First-principles data

According to r2SCAN, an In atom (with a share of the trapped electrons; neighbours O at 2.06, 2.15 and 2.63 Å; nearest metal In at 2.83 Å; 3.51 Å from the defect) at an O vacancy holding one H (charge -1; as H on metal; the missing O was bonded to 2 In, 1 Ga and 1 Zn; nearest metals Ga at 1.8 Å, Zn at 1.9 Å, In at 2.3 Å, In at 3.5 Å and In at 3.6 Å) in a-InGaZnO₄ (cooling rate 270 K/ps) (remark: such values missed their lab check, which had only other elements; a learned potential made the glass; metals trap two of the electrons, and in HSE06 such forms are almost never as stable as charge +1; includes a lasting rearrangement of the glass) has a ¹¹⁵In NMR quadrupolar coupling parameter C_Q of 434 MHz and a ηQ of 0.73.